Relaxed structures from a DFT study of interstitial H near the interface of HfSiO4 on Si(001)

They can include metastable forms and reference structures, such as a clean host or a free molecule. Learned potentials proposed many of the starting structures, and made any amorphous part.

A periodic cell (H5Hf19O88Si123, charge -1), relaxed in HSE06:
235
Lattice="10.8885 0 0 0 10.8885 0 -1.2979 0.0441 32.6726" pbc="T T T"
O 1.22 3.957 0.101
O 9.313 1.407 0.157
O 3.668 6.836 0.18
Si 0.269 5.253 0.442
Si 5.62 10.272 0.431
Si 4.859 5.755 0.473
Si 8.169 2.494 0.614
Si 7.432 8.681 0.642
Si 2.57 7.937 0.711
Si 10.39 0.344 0.803
Si 2.277 2.887 0.768
Si 9.36 4.192 1.735
Si 6.513 1.252 1.751
Si 6.481 6.882 1.808
Si 3.853 4.145 1.925
Si 3.846 9.551 1.851
Si 9.17 9.588 1.94
Si 1.051 1.462 2.125
Si 1.115 6.752 2.053
Si 7.918 5.497 3.093
Si 2.489 0.015 3.248
Si 5.218 2.688 3.151
Si 10.567 8.182 3.234
Si 7.843 0.049 3.308
Si 10.586 2.893 3.335
Si 5.133 8.168 3.273
Si 2.508 5.445 3.384
Si 6.58 4.099 4.497
Si 3.833 1.395 4.588
Si 9.23 1.445 4.615
Si 9.211 6.823 4.578
Si 1.094 9.538 4.574
Si 6.497 9.543 4.634
Si 1.096 4.135 4.713
Si 3.833 6.842 4.691
Si 10.624 0.046 5.917
Si 5.229 5.441 5.934
Si 5.154 0.033 5.978
Si 2.463 2.723 5.984
Si 7.885 2.785 5.965
Si 10.589 5.51 5.985
Si 2.435 8.208 5.987
Si 7.874 8.179 5.964
Si 1.088 1.367 7.333
Si 6.53 1.404 7.308
Si 3.839 4.107 7.298
Si 9.25 4.126 7.342
Si 6.541 6.808 7.343
Si 1.069 6.856 7.332
Si 3.795 9.568 7.349
Si 9.263 9.563 7.277
Si 7.897 0.024 8.637
Si 2.457 5.475 8.636
Si 2.438 0.025 8.717
Si -0.273 2.746 8.681
Si 5.182 2.759 8.668
Si 7.9 5.468 8.72
Si -0.282 8.219 8.669
Si 5.163 8.184 8.686
Si 3.834 1.408 10.026
Si 9.229 1.376 10.021
Si 1.12 4.118 10.012
Si 3.784 6.822 10.038
Si 9.265 6.86 10.04
Si 6.554 9.553 10.024
Si 6.521 4.099 10.064
Si 1.073 9.537 10.06
Si 5.195 0.041 11.368
Si 7.861 2.703 11.41
Si 2.504 2.787 11.377
Si -0.241 5.491 11.355
Si 5.151 5.476 11.4
Si 2.432 8.17 11.422
Si 7.897 8.194 11.412
Si -0.309 10.902 11.374
Si 1.114 1.385 12.622
Si 9.26 4.119 12.646
Si 3.846 9.561 12.703
Si 6.496 1.356 12.832
Si 3.842 4.125 12.817
Si 1.08 6.802 12.808
Si 6.506 6.833 12.754
Si 9.239 9.561 12.789
Si -0.222 2.761 13.915
Si 2.457 0.045 13.986
Si 7.865 5.4 14.026
Si -0.312 8.17 14.141
Si 5.181 8.248 14.125
Si 5.166 2.748 14.226
Si 2.479 5.476 14.19
Si 7.851 10.862 14.194
Si 9.318 1.449 15.27
Si 1.067 4.037 15.404
Si 9.097 6.822 15.411
Si 1.165 9.556 15.365
Si 3.683 1.383 15.488
Si 3.869 6.877 15.527
Si 6.622 4.072 15.56
Si 6.532 9.489 15.672
Si -0.123 0.182 16.557
Si -0.488 5.305 16.563
Si 5.639 5.878 16.684
Si 8.374 2.96 16.789
Si 2.745 8.531 16.803
Si 4.906 10.787 16.808
Si 2.017 2.432 16.865
Si 7.34 7.54 16.877
O 9.373 4.202 17.213
O 0.91 1.254 17.299
O 3.854 9.642 17.488
H 9.997 10.326 17.584
O 0.318 6.188 17.653
O 5.366 0.803 18.099
O 8.232 2.047 18.098
H 5.254 5.515 18.069
O 2.072 8.213 18.253
O 2.36 2.954 18.351
O 7.653 7.525 18.482
Hf 0.597 7.166 19.297
O 3.169 0.641 19.609
Si 4.8 0.992 19.599
O -0.317 0.435 19.821
O 9.928 8.553 19.766
Hf 3.21 9.418 19.906
Hf 8.846 1.711 19.97
Hf 1.539 2.103 20.003
O 9.832 5.877 19.999
O 4.168 7.728 20.026
O 5.102 2.445 20.208
O -0.098 3.254 20.152
O 4.364 5.045 20.236
O 7.507 0.387 20.304
O 1.975 6.25 20.285
O 1.279 9.206 20.321
O 8.347 3.634 20.439
Hf 8.252 7.277 20.364
Si -0.219 9.834 20.505
O 5.213 10.535 20.468
Si 9.732 4.384 20.718
Si 3.543 6.375 20.7
Si 4.273 3.622 20.999
O 2.73 3.187 21.081
O 7.601 8.977 21.259
Si 6.632 10.355 21.448
O 7.073 6.209 21.65
O 1.397 0.944 21.86
O 3.188 9.761 22.028
O 9.339 1.64 22.104
O -0.604 9.895 22.061
O 9.978 4.728 22.288
O 3.647 6.602 22.271
O 9.309 7.349 22.326
O 4.932 3.87 22.488
O 5.747 9.238 22.6
Si 2.671 0.292 22.69
O 6.933 0.556 22.66
O 3.819 1.364 22.907
Si 8.044 1.645 23.143
Si 9.679 6.033 23.209
Hf 7.363 7.99 23.189
Hf -0.178 0.37 23.34
Hf 6.58 5.011 23.345
Hf 4.156 8.183 23.342
O 7.384 3.1 23.375
O 5.752 6.95 23.887
O 8.273 5.899 24.044
O 2.105 7.992 23.999
O 1.855 10.868 24.058
Hf 4.531 2.698 24.207
O 0.068 6.189 24.154
O 8.935 0.967 24.358
O 7.878 9.119 24.63
Si 1.356 6.833 24.866
O 5.625 1.331 25.014
O -0.222 10.027 24.977
O 5.609 4.375 25.148
O 2.468 5.691 25.189
O 3.991 9.195 25.177
O 2.981 3.151 25.334
H 0.691 2.08 25.738
Hf 1.781 9.435 25.715
Hf 8.862 10.25 25.871
Si 2.511 4.435 26.207
O 0.971 7.684 26.18
Si 5.945 1.092 26.562
Si 4.516 9.287 26.718
O 7.468 0.645 26.833
O 1.05 4.391 26.921
Si 0.49 1.271 26.955
O 1.392 10.868 27.002
O -1.065 0.954 27.073
O 5.603 8.161 27.116
O 5.064 10.746 27.069
Hf 5.676 4.428 27.225
O 5.705 2.503 27.29
O 3.571 4.613 27.443
O 8.921 8.991 27.386
O 3.122 9.134 27.509
O 7.559 4.87 27.694
O 1.026 2.105 28.296
Hf 8.453 1.115 28.719
O 9.511 3.343 28.734
O 5.08 6.167 28.7
Si 5.702 7.671 28.688
Hf 0.536 4.175 28.76
O 3.46 0.9 28.938
Si 8.597 4.713 28.923
Si 8.371 8.872 28.895
O -0.97 5.716 29.03
O 7.28 7.664 29.083
O 7.682 10.255 29.299
Si 2.202 1.712 29.449
O 5.232 3.821 29.555
O 4.783 8.609 29.601
O -0.879 0.588 29.696
Hf 3.627 5.03 29.73
O 1.585 5.764 29.655
Hf 3.239 9.87 29.656
O 7.184 2.114 29.8
O 2.314 3.317 29.84
O 1.498 8.862 29.837
O 9.691 8.573 29.864
O 7.695 4.614 30.276
Si 6.558 3.431 30.416
Hf 0.131 7.103 30.363
O 1.606 0.655 30.52
Hf 0.087 10.204 30.725
O 3.947 5.343 31.626
O 3.826 10.315 31.567
O -0.95 6.102 31.71
O 6.182 3.225 31.973
H 6.596 8.319 31.962
O 0.476 8.361 32.016
H 1.651 2.195 32.349
O -0.852 10.627 32.373

A periodic cell (H5Hf19O88Si123, charge -1), relaxed in HSE06:
235
Lattice="10.8885 0 0 0 10.8885 0 -1.2979 0.0441 32.6726" pbc="T T T"
O 1.203 3.93 0.119
O 3.607 6.815 0.12
O 9.262 1.421 0.185
Si 4.836 5.766 0.442
Si 0.256 5.223 0.479
Si 5.628 10.24 0.46
Si 10.362 0.336 0.722
Si 8.121 2.496 0.654
Si 2.554 7.921 0.742
Si 7.435 8.653 0.654
Si 2.286 2.882 0.781
Si 6.49 1.234 1.777
Si 9.339 4.18 1.754
Si 6.457 6.867 1.808
Si 3.856 4.152 1.921
Si 3.849 9.524 1.873
Si 9.191 9.568 1.912
Si 1.05 1.408 2.074
Si 1.109 6.725 2.081
Si 7.896 5.487 3.102
Si 5.201 2.682 3.161
Si 10.563 8.17 3.24
Si 2.478 10.88 3.248
Si 7.858 0.027 3.296
Si 10.587 2.846 3.309
Si 5.132 8.146 3.292
Si 2.515 5.427 3.399
Si 6.57 4.085 4.506
Si 3.816 1.385 4.586
Si 9.229 1.425 4.614
Si 9.196 6.815 4.578
Si 1.087 9.522 4.581
Si 6.505 9.53 4.63
Si 1.089 4.102 4.698
Si 3.829 6.827 4.709
Si 10.619 0.031 5.922
Si 5.224 5.426 5.947
Si 5.152 0.023 5.966
Si 2.452 2.708 5.989
Si 7.883 2.77 5.962
Si 10.582 5.489 5.968
Si 2.429 8.196 5.994
Si 7.868 8.167 5.972
Si 1.079 1.354 7.338
Si 6.522 1.393 7.304
Si 3.828 4.094 7.301
Si 9.244 4.115 7.337
Si 1.057 6.838 7.324
Si 6.535 6.798 7.349
Si 3.793 9.561 7.345
Si 9.257 9.552 7.282
Si 7.888 0.016 8.636
Si 2.447 5.466 8.635
Si 2.435 0.016 8.716
Si -0.281 2.738 8.68
Si 5.176 2.748 8.668
Si 7.896 5.457 8.719
Si -0.288 8.206 8.667
Si 5.156 8.177 8.686
Si 3.825 1.401 10.027
Si 9.219 1.371 10.019
Si 1.11 4.111 10.011
Si 3.773 6.817 10.034
Si 9.257 6.852 10.04
Si 6.545 9.549 10.022
Si 6.514 4.092 10.062
Si 1.067 9.528 10.056
Si 5.187 0.036 11.367
Si 7.853 2.699 11.409
Si 2.496 2.783 11.376
Si -0.248 5.484 11.354
Si 5.142 5.472 11.394
Si 2.424 8.165 11.421
Si 7.888 8.191 11.408
Si -0.314 10.899 11.368
Si 1.103 1.387 12.622
Si 9.251 4.116 12.647
Si 6.495 6.833 12.748
Si 3.835 9.56 12.702
Si 6.486 1.355 12.829
Si 3.833 4.125 12.814
Si 1.072 6.796 12.805
Si 9.232 9.56 12.781
Si -0.231 2.765 13.923
Si 2.448 0.049 13.982
Si 7.854 5.403 14.019
Si -0.322 8.167 14.13
Si 5.172 8.247 14.121
Si 5.158 2.752 14.221
Si 2.472 5.474 14.19
Si 7.845 10.864 14.186
Si 9.301 1.453 15.271
Si 1.058 4.045 15.413
Si 9.085 6.826 15.402
Si 1.152 9.554 15.35
Si 3.672 1.393 15.483
Si 3.859 6.879 15.525
Si 6.614 4.079 15.555
Si 6.525 9.495 15.66
Si -0.141 0.173 16.543
Si -0.496 5.325 16.57
Si 5.633 5.886 16.681
Si 8.362 2.971 16.792
Si 2.734 8.54 16.794
Si 4.901 10.796 16.792
Si 2.002 2.432 16.871
Si 7.332 7.552 16.87
O 9.364 4.214 17.204
O 0.902 1.242 17.258
O 3.852 9.646 17.448
O 0.29 6.232 17.65
H 9.989 10.314 17.574
O 5.363 0.81 18.081
O 8.203 2.065 18.096
H 5.25 5.518 18.065
O 2.054 8.24 18.239
O 2.327 2.946 18.357
O 7.653 7.551 18.472
Hf 0.573 7.222 19.3
O 3.154 0.643 19.56
Si 4.777 1.004 19.575
O -0.34 0.488 19.797
O 9.906 8.601 19.796
Hf 3.186 9.439 19.92
Hf 8.812 1.739 19.986
Hf 1.5 2.098 20.035
O 9.821 5.918 19.994
O 4.151 7.744 19.992
O 5.067 2.457 20.194
O -0.127 3.275 20.156
O 4.326 5.063 20.207
O 7.456 0.41 20.284
O 1.947 6.295 20.284
O 1.252 9.234 20.305
O 8.316 3.688 20.404
Hf 8.254 7.322 20.359
Si -0.235 9.902 20.54
O 5.172 10.54 20.451
Si 9.709 4.416 20.704
Si 3.522 6.401 20.675
Si 4.235 3.642 20.978
O 2.702 3.2 21.083
O 7.574 9.005 21.257
Si 6.592 10.37 21.42
O 7.048 6.26 21.654
O 1.453 0.882 21.778
O 3.185 9.728 22.037
O 9.198 1.694 22.094
O -0.616 10.04 22.067
O 3.645 6.625 22.25
O 9.933 4.766 22.272
O 9.281 7.384 22.349
O 4.889 3.908 22.466
O 6.826 0.563 22.642
O 5.719 9.23 22.598
Si 2.656 0.268 22.693
O 3.829 1.32 22.934
Si 7.932 1.653 23.13
Si 9.649 6.049 23.212
Hf 7.335 8.014 23.181
Hf 6.535 5.062 23.315
Hf 4.123 8.191 23.344
Hf -0.187 0.571 23.43
O 7.194 3.07 23.397
H 0.429 2.295 23.838
O 5.729 6.961 23.896
O 8.238 5.895 24.039
O 2.088 7.966 24.035
O 1.858 10.817 24.063
Hf 4.622 2.655 24.153
O 0.028 6.199 24.176
O 8.789 0.968 24.364
O 7.846 9.085 24.69
Si 1.329 6.807 24.89
O -0.241 10.103 25.043
O 5.675 1.287 25.051
O 5.642 4.414 25.172
O 2.418 5.65 25.232
O 3.954 9.195 25.208
O 3.117 3.125 25.342
Hf 1.691 9.451 25.699
Hf 8.822 10.319 25.802
Si 2.551 4.365 26.203
O 0.939 7.684 26.192
Si 5.891 1.094 26.611
Si 4.504 9.27 26.728
O 7.416 0.65 26.968
O 9.807 1.158 26.996
O 1.106 4.228 26.95
O 5.644 8.183 27.11
O 5.02 10.742 27.113
Hf 5.718 4.426 27.186
O 1.227 10.63 27.248
O 5.645 2.503 27.327
O 8.958 9.184 27.438
O 3.601 4.616 27.459
O 3.162 9.081 27.59
O 7.629 4.721 27.747
Si 0.202 0.753 27.832
O 1.109 1.994 28.436
Hf 8.405 1.075 28.701
O 5.192 6.135 28.66
Si 5.791 7.646 28.653
Hf 0.599 4.076 28.779
O 9.565 3.203 28.896
Si 8.464 8.887 28.931
Si 8.645 4.59 28.992
O 7.373 7.679 29.033
O 3.518 0.826 29.115
O -0.922 5.598 29.075
O -0.589 0.275 29.205
O 7.847 10.255 29.523
Si 2.287 1.678 29.611
O 5.249 3.797 29.596
O 4.899 8.538 29.641
Hf 3.686 5.024 29.697
O 1.613 5.699 29.655
Hf 3.341 9.75 29.673
O 7.187 2.068 29.818
O -1.092 8.489 29.843
O 2.398 3.294 29.904
O 1.6 8.762 29.956
O 7.729 4.547 30.339
Si 6.561 3.393 30.449
Hf 0.171 6.996 30.402
O 1.553 0.667 30.653
Hf 0.185 10.085 30.76
O 3.965 5.383 31.601
O 3.843 10.247 31.594
O -0.941 6.083 31.749
O 6.145 3.193 31.992
H 6.572 8.294 31.964
O 0.408 8.404 32.081
O -1.034 10.763 32.094
H 1.683 2.224 32.358

A periodic cell (H9Hf38O176Si246, charge +1), relaxed in HSE06:
469
Lattice="10.8885 10.8885 0 -10.8885 10.8885 0 -1.2979 0.0441 32.6726" pbc="T T T"
O 1.199 3.922 0.1
O 3.599 6.802 0.072
O -1.646 12.309 0.133
O 1.188 14.833 0.085
O 3.597 17.7 0.102
O 9.251 12.312 0.155
Si 4.833 5.764 0.44
Si 0.255 5.214 0.476
Si -5.267 10.242 0.465
Si 5.637 10.241 0.452
Si 0.223 16.107 0.477
Si 4.821 16.652 0.458
Si -3.468 8.653 0.645
Si 7.434 8.654 0.644
Si -2.798 13.375 0.603
Si 8.112 13.386 0.634
Si 2.566 7.913 0.735
Si -0.544 11.233 0.697
Si 10.348 11.229 0.709
Si 2.543 18.802 0.731
Si 2.281 2.88 0.777
Si 2.265 13.779 0.757
Si -1.563 4.179 1.738
Si -1.586 15.058 1.723
Si -4.442 6.869 1.805
Si 6.449 6.873 1.799
Si -4.404 12.125 1.767
Si 6.489 12.127 1.766
Si 3.849 4.151 1.914
Si -7.054 9.52 1.86
Si 3.853 9.524 1.856
Si -1.706 9.573 1.891
Si 9.184 9.574 1.904
Si 3.836 15.033 1.914
Si 1.039 1.407 2.062
Si 1.11 6.724 2.067
Si 1.033 12.302 2.05
Si 1.094 17.61 2.067
Si -3 5.488 3.098
Si -3.005 16.373 3.095
Si -0.33 8.176 3.225
Si -8.421 10.878 3.243
Si 2.468 10.882 3.228
Si -5.692 13.57 3.158
Si 5.193 13.569 3.155
Si -0.332 19.063 3.235
Si -0.312 2.847 3.299
Si -5.769 8.146 3.288
Si 5.127 8.149 3.289
Si -3.035 10.918 3.287
Si 7.852 10.92 3.292
Si -0.324 13.734 3.289
Si 2.512 5.43 3.394
Si 2.501 16.316 3.391
Si -4.325 14.972 4.502
Si 6.563 14.971 4.498
Si -1.695 6.819 4.566
Si -4.391 9.532 4.62
Si 1.082 9.525 4.569
Si 6.5 9.533 4.625
Si -7.079 12.271 4.58
Si -1.669 12.315 4.607
Si 3.806 12.27 4.575
Si 9.222 12.317 4.61
Si -1.699 17.703 4.568
Si 1.08 20.409 4.58
Si 1.083 4.103 4.687
Si 3.824 6.83 4.705
Si 1.072 14.989 4.683
Si 3.818 17.713 4.703
Si -0.274 10.921 5.917
Si 10.613 10.921 5.922
Si -5.669 16.316 5.946
Si 5.218 16.314 5.943
Si 2.447 2.71 5.983
Si -0.311 5.492 5.961
Si -3.024 8.169 5.964
Si 2.422 8.201 5.99
Si 7.865 8.168 5.968
Si -5.742 10.912 5.964
Si 5.143 10.913 5.962
Si 2.442 13.597 5.977
Si -3.011 13.66 5.962
Si 7.875 13.661 5.961
Si -0.313 16.378 5.965
Si 2.423 19.084 5.996
Si -1.648 4.119 7.332
Si -4.357 6.799 7.341
Si 1.053 6.84 7.32
Si -7.099 9.561 7.344
Si -1.637 9.553 7.276
Si 3.787 9.563 7.343
Si 9.252 9.552 7.281
Si -9.812 12.246 7.335
Si 1.075 12.245 7.332
Si -4.371 12.281 7.302
Si 6.514 12.282 7.301
Si -7.065 14.982 7.298
Si -1.648 15.005 7.336
Si 3.821 14.98 7.295
Si -4.356 17.688 7.345
Si 1.053 17.723 7.326
Si 2.445 5.469 8.636
Si -3.003 10.904 8.639
Si 7.882 10.906 8.638
Si 2.446 16.351 8.642
Si -0.284 2.743 8.68
Si -2.995 5.462 8.718
Si -5.732 8.177 8.687
Si -0.293 8.207 8.666
Si 5.154 8.18 8.685
Si -8.456 10.908 8.716
Si 2.431 10.909 8.716
Si -5.715 13.637 8.668
Si -0.283 13.628 8.683
Si 5.169 13.638 8.669
Si -2.995 16.349 8.72
Si -0.291 19.094 8.67
Si -1.672 1.374 10.017
Si 1.108 4.115 10.012
Si -7.11 6.815 10.037
Si 3.773 6.819 10.034
Si -1.634 6.855 10.041
Si -4.343 9.547 10.027
Si 6.54 9.551 10.025
Si -7.063 12.289 10.027
Si -1.671 12.26 10.02
Si 3.821 12.291 10.03
Si 1.108 14.996 10.019
Si -1.633 17.742 10.042
Si -4.377 4.095 10.058
Si -9.823 9.531 10.055
Si 1.063 9.531 10.053
Si -4.377 14.983 10.06
Si -3.035 2.707 11.411
Si -5.74 5.471 11.405
Si -0.248 5.493 11.36
Si -8.463 8.167 11.421
Si -2.998 8.191 11.421
Si 2.424 8.172 11.421
Si -11.205 10.903 11.371
Si -5.702 10.923 11.375
Si -0.317 10.896 11.373
Si 5.184 10.929 11.375
Si -3.037 13.59 11.411
Si -8.392 13.672 11.376
Si 2.492 13.664 11.391
Si -5.745 16.364 11.398
Si -0.25 16.376 11.362
Si -2.999 19.084 11.413
Si -1.635 4.123 12.648
Si -9.782 12.275 12.62
Si 1.098 12.262 12.635
Si -1.642 15.007 12.649
Si -7.054 9.553 12.706
Si 3.827 9.566 12.706
Si -4.39 17.726 12.749
Si -4.383 6.829 12.762
Si 1.076 6.809 12.812
Si -1.651 9.559 12.797
Si -4.399 12.243 12.832
Si 6.487 12.251 12.831
Si -7.053 15.012 12.813
Si 3.833 15.011 12.821
Si 1.073 17.694 12.81
Si -1.657 20.455 12.79
Si -0.218 2.775 13.915
Si -0.242 13.645 13.922
Si -3.009 5.41 14.042
Si -8.445 10.93 13.986
Si 2.44 10.925 14.012
Si -3.031 16.298 14.028
Si -5.722 8.237 14.13
Si 5.176 8.261 14.117
Si -0.317 19.069 14.146
Si 2.481 5.484 14.188
Si -0.306 8.179 14.161
Si -3.045 10.86 14.2
Si 7.851 10.88 14.197
Si -5.733 13.634 14.226
Si 5.158 13.639 14.235
Si 2.47 16.366 14.194
Si -1.566 1.466 15.269
Si -1.585 12.331 15.283
Si 1.071 4.056 15.407
Si -1.765 6.826 15.439
Si 1.162 9.549 15.421
Si -9.738 9.568 15.381
Si 1.045 14.937 15.398
Si -1.799 17.726 15.414
Si -7.034 6.872 15.541
Si 3.881 6.881 15.518
Si -7.216 12.265 15.483
Si 3.654 12.29 15.496
Si -4.269 4.083 15.557
Si -4.277 14.964 15.553
Si -4.363 9.475 15.665
Si 6.514 9.516 15.663
Si -0.451 5.325 16.616
Si -11.014 11.098 16.574
Si -0.135 11.082 16.587
Si -0.512 16.195 16.568
Si -5.257 5.878 16.694
Si -5.242 16.777 16.682
Si -2.503 2.996 16.772
Si -8.165 8.526 16.817
Si 2.77 8.503 16.837
Si -5.998 10.764 16.792
Si 4.884 10.816 16.814
Si -2.536 13.855 16.788
Si -3.546 7.535 16.871
Si -8.867 13.335 16.857
Si 1.984 13.347 16.874
Si -3.562 18.466 16.856
O -1.496 4.219 17.239
O -1.53 15.087 17.224
O -9.982 12.17 17.336
O 0.889 12.164 17.34
O -7.052 9.634 17.515
O 3.847 9.661 17.549
H -0.908 10.342 17.613
H -0.898 21.252 17.605
O 0.371 6.166 17.744
O 0.282 17.06 17.688
O -2.658 2.076 18.078
H -5.63 5.515 18.084
O -5.52 11.676 18.074
O 5.328 11.752 18.092
O -2.702 12.966 18.116
H -5.629 16.433 18.072
O 2.213 8.101 18.332
O -8.837 8.217 18.28
O -8.513 13.87 18.341
O 2.309 13.897 18.362
O -3.228 7.513 18.483
O -3.272 18.506 18.474
Hf 0.561 18.059 19.303
Hf 0.661 7.156 19.382
O -7.731 11.539 19.592
O 3.133 11.586 19.627
Si -6.096 11.872 19.56
Si 4.762 11.948 19.587
O -0.922 8.529 19.76
Hf 3.223 9.465 19.847
O -11.173 11.358 19.841
O -0.385 11.364 19.831
O -0.971 19.488 19.774
Hf -2.025 1.769 19.925
Hf -7.701 9.428 19.895
O -1.003 5.887 20.041
Hf -2.115 12.637 19.976
Hf -9.348 12.986 19.955
Hf 1.484 13.05 19.993
O -1.153 16.813 20.035
O -6.779 7.738 20.113
O -0.085 3.268 20.157
O 1.289 9.307 20.241
O -5.79 13.331 20.156
O 5.071 13.386 20.221
O -0.172 14.185 20.199
O -6.567 15.963 20.207
Hf -2.618 7.254 20.341
O 4.173 7.82 20.328
O -3.451 11.296 20.301
O 7.479 11.389 20.276
O 4.321 15.966 20.283
O 1.91 17.13 20.313
Hf -2.683 18.286 20.34
O -2.528 3.673 20.43
O -9.61 9.218 20.362
O -5.719 10.506 20.432
O 5.196 10.603 20.447
Si -0.232 9.862 20.461
O -2.626 14.547 20.482
Si -0.209 20.754 20.514
O 2.005 6.378 20.59
Si -1.133 4.392 20.74
Si -1.246 15.314 20.749
Si 3.467 17.268 20.75
Si 3.608 6.384 20.852
Si -6.625 14.506 20.935
O -8.159 14.071 21.047
Si 4.23 14.537 21.027
O 2.687 14.097 21.098
O -3.29 8.95 21.205
O 7.632 9.123 21.262
Si -4.296 10.283 21.38
Si 6.626 10.475 21.416
O -4.035 17.372 21.606
O -3.82 6.216 21.657
O -9.445 11.888 21.909
O 1.331 11.895 21.898
O -0.594 9.883 22.03
O 3.141 9.852 22.034
O -1.513 1.69 22.082
O -7.714 9.819 22.107
O -1.632 12.515 22.142
O -0.59 20.825 22.076
O -0.92 4.727 22.317
O -7.35 6.588 22.331
O -1.595 7.359 22.334
O -1.041 15.655 22.329
O -1.677 18.291 22.343
O 4.04 6.434 22.435
O -5.908 14.771 22.39
O -5.189 9.144 22.515
O 4.899 14.775 22.519
O 5.747 9.379 22.574
O 6.954 11.54 22.645
O -3.959 11.238 22.677
Si 2.619 11.259 22.707
Si -8.156 11.267 22.755
O -6.967 12.313 22.935
O 3.781 12.303 22.944
Si 8.075 12.62 23.106
Si -1.234 6.044 23.218
Hf -3.564 7.979 23.159
Si -2.914 12.373 23.16
Hf -4.829 16.4 23.214
Si -1.409 16.947 23.236
Hf -3.505 19.081 23.195
Hf -4.328 5.038 23.333
Hf -6.794 8.185 23.334
Hf 4.116 8.362 23.265
Hf -0.206 11.234 23.317
Hf -11.028 11.337 23.293
O -3.478 3.172 23.356
O -3.814 13.653 23.533
O -5.174 6.95 23.879
O 2.138 7.927 23.915
O -2.9 16.852 23.931
O -8.888 8.009 24.043
O -2.639 5.924 24.056
O 5.718 7.292 24.054
O 1.814 10.903 24.085
Hf -5.777 13.455 24.079
O 0.051 6.199 24.161
O -8.978 11.046 24.161
Hf 4.521 13.618 24.238
O -0.165 17.151 24.24
O -1.919 1.082 24.341
O -1.985 11.759 24.371
O -3.05 9.055 24.674
O 7.869 9.29 24.664
Si 1.392 6.785 24.807
O -0.234 9.938 24.941
Si 1.193 17.744 24.888
O -0.199 20.985 24.937
O -5.287 11.833 25.045
O 5.649 12.236 25.012
O 2.443 5.568 25.112
O 3.945 9.278 25.126
O -5.372 15.322 25.091
O -5.277 4.385 25.171
O -6.931 9.181 25.198
O 2.27 16.566 25.209
H -8.41 13.145 25.278
O -7.841 13.922 25.306
O 2.954 14.052 25.344
Hf -9.148 9.438 25.731
Hf 1.743 9.432 25.709
Hf -2.025 10.209 25.818
Hf 8.917 10.429 25.811
O 1.077 7.628 26.144
Si 2.523 4.38 26.189
Si 2.458 15.319 26.222
O 0.863 18.622 26.207
Si -5.004 11.84 26.608
Si 5.909 12.018 26.569
Si -6.4 9.207 26.738
Si 4.524 9.29 26.658
O 1.08 4.207 26.893
O -3.461 11.46 26.945
O 7.46 11.661 26.913
O -1.034 1.215 26.98
O 5.605 8.142 27.014
O -1.084 12.01 26.96
O 1.029 15.154 26.983
O -5.276 8.098 27.087
O 5.118 10.719 27.058
O -5.266 13.346 27.11
Hf -5.209 4.433 27.227
O -5.857 10.645 27.24
O 1.181 10.62 27.174
O -9.641 10.718 27.177
Hf -5.18 15.283 27.168
O 5.557 13.396 27.297
O -1.894 9.092 27.441
O -7.295 15.474 27.387
O 3.555 15.564 27.426
O -1.901 20.135 27.399
O -7.788 9.052 27.531
O 3.154 9.141 27.48
O -3.281 4.701 27.742
O -3.272 15.55 27.704
Si 0.196 11.637 27.818
Si -10.665 11.675 27.847
O -9.771 12.919 28.447
O 1.114 12.874 28.399
Si 5.785 7.634 28.567
O -5.694 17.002 28.594
O -5.715 6.12 28.693
Si -5.105 7.624 28.655
Hf -2.482 11.936 28.68
Hf 8.411 11.995 28.696
Hf 0.589 4.101 28.768
Hf 0.569 14.952 28.819
O -1.323 3.21 28.896
Si -2.414 8.846 28.94
O -1.347 14.047 28.891
O -3.517 18.589 28.924
Si -2.42 19.798 28.883
Si -2.256 4.594 28.988
O -3.522 7.655 29.026
Si -2.268 15.435 28.97
O -0.926 5.597 29.055
O 3.522 11.708 29.05
O -7.382 11.756 29.114
O -0.96 16.449 29.073
O -0.581 11.148 29.184
O -11.468 11.167 29.185
O 4.882 8.521 29.546
O -3.031 10.228 29.491
O 7.835 10.274 29.467
O -5.662 14.661 29.476
O 1.625 5.717 29.599
O -5.998 8.554 29.599
Si -8.604 12.6 29.641
Si 2.301 12.56 29.573
O 5.228 14.687 29.557
Hf 3.682 5.044 29.706
Hf -7.533 9.788 29.693
Hf 3.355 9.765 29.682
O -3.772 12.924 29.709
Hf 3.652 15.92 29.728
O 1.575 16.579 29.683
O 7.164 12.974 29.773
O -1.104 19.384 29.807
O -1.087 8.475 29.859
O -9.271 8.816 29.94
O 1.619 8.774 29.925
O -8.496 14.22 29.91
O 2.396 14.172 29.881
O -3.179 4.553 30.327
O -3.209 15.392 30.295
Si -4.353 3.402 30.432
Hf 0.189 7.005 30.423
Si -4.378 14.239 30.384
Hf 0.123 17.88 30.421
O 1.58 11.545 30.617
O -9.35 11.59 30.665
Hf -10.699 10.094 30.763
Hf 0.197 10.089 30.764
O 3.98 5.379 31.583
O 3.867 10.241 31.567
O -7.043 10.264 31.584
O 3.953 16.256 31.609
O -0.922 6.073 31.735
O -0.998 16.975 31.739
H -4.342 8.298 31.948
H 6.563 8.298 31.948
O -4.799 14.023 31.918
O 6.121 14.071 31.966
O 0.425 8.412 32.065
O -11.939 10.761 32.075
O -1.038 10.782 32.063
O 0.398 19.278 32.052
H 1.657 13.128 32.325
H -9.196 13.118 32.359
